Computed values

1. Co2AlInO8 (P-1), spins alternating (010) planes: r²SCAN electronic DOS in a window of about ±0.4 eV centered on the Fermi energy 0.383 states/eV per atom, largest on-site spin moment 1.169 Bohr magnetons, energy relative to the ferromagnetically initialized state 131.4 meV per Co atom
2. CrTiSiC3 (P3m1): PBEsol+SOC electronic DOS in a window of about ±0.2 eV centered on the Fermi energy 0.397 states/eV per atom, largest on-site spin moment 1.717 Bohr magnetons, maximum absolute local orbital moment 0.014 Bohr magnetons
3. BaBF5 (Pmn21): GGA-PBEsol m_e* 0.57 m_e
4. TiAg6Al (Pmm2): PBEsol+SOC electronic DOS in a window of about ±0.2 eV centered on the Fermi energy 0.485 states/eV per atom, largest on-site spin moment 0.346 Bohr magnetons, maximum absolute local orbital moment 0.010 Bohr magnetons
5. CdCN2 (R-3m), +1.2% shear strain between [11-20] and [0001]: HSE computed smallest direct gap 3.674 eV, strain energy E_s 0.093 meV/atom, shear stress σ_s 0.166 GPa
6. TaNbWMo (P-43m): PET-OMat-S (machine-learned potential) G_VRH 59.76 GPa, VRH Young's modulus 164.7 GPa, highest Gamma-point phonon wavenumber of the calculated cell 236.9 cm⁻¹, relative energy vs. F-43m ordering -0.690 meV/atom, ν_VRH 0.378, aggregate compressional wave velocity V_P 4.747 km s⁻¹; vs experiment: TaNbWMo (Im-3m): Young's modulus 220 GPa
7. Ge6S3Se2Te (Cm), -1.2% biaxial strain in the (001) plane: GGA-PBEsol atomic volume 21 Å³ per atom
8. BaPbGa4O8 (Pm): HSE computed smallest direct gap 4.859 eV
9. Ni8In (I4/mmm), no spin: GGA-PBEsol electronic DOS in a window of about ±0.4 eV centered on the Fermi energy 1.996 states/eV per atom, relative energy E_rel (FM-initialized state taken as zero) 12.28 meV per Ni atom
10. Fr4CaP2 (R-3m): r²SCAN+SOC computed band gap 0.0 eV
11. Co21B6Sn2 (Fm-3m): MACE-MPA-0 (machine-learned potential) E_form -0.2 eV atom⁻¹
12. C6Br8O4 (P-1), at 3 GPa: r²SCAN+D4 direction-averaged hole mass m_h (harmonic mean) 2.060 m_e
13. CdBr2, sheet: WC computed band gap 3.2 eV
14. Sr6ZnAl (Cmmm): MACE-MPA-0 (machine-learned potential) atomic volume 42 Å³ per atom
15. ScPt2Cd (P4/mmm): GGA-PBEsol electronic DOS in a window of about ±0.2 eV centered on the Fermi energy 0.520 states/eV per atom, Fermi-surface average of v_F 4.622 10⁵ m/s, ν_VRH 0.358, aggregate compressional wave velocity V_P 4.139 km s⁻¹, v_t (polycrystal) 1.947 km s⁻¹, Debye temperature from elastic constants 255.0 K
16. Ni5PbSi (P4/mmm): HSE electronic DOS in a window of about ±0.2 eV centered on the Fermi energy 0.136 states/eV per atom